First-principles data

PET-OMat-S (machine-learned potential) gives PbGe4SiN8 (I-4) a c$_{44}$ of 114.0 GPa, a Poisson's ratio from the Hill-averaged bulk and shear moduli of 0.283, a polycrystalline P-wave velocity of 6.796 km/s, a shear sound speed (polycrystalline) of 3.736 km/s and a Debye temperature from elastic wave velocities of 537.2 K.

vdW-DF2 gives Nb$_3$SnS$_5$Se$_3$ (P3m1) (P = 1.5 GPa) a density of states within about 0.4 eV of the Fermi energy of 0.521 states/eV per atom.